Calculated properties

Calculations on Bi1 Sb1 Te3 (No. 160) with PET-OMat-S+D3(BJ) (machine-learned potential) yield a cell volume per atom of 32.9 Å^3/atom.